Calculated properties

* Sc2O2IBr (space group C2/m): r2SCAN+D3(BJ) (remark: doubtful: the cell and its end members may not have kept one structure) mixing enthalpy with respect to C2/m ScOI and C2/m ScOBr 13.49 meV atom⁻¹